Y6Pt2In [Immm] by r²SCAN → interband ε2 (3 eV) 9.2, interband ε2 (5 eV) 7.7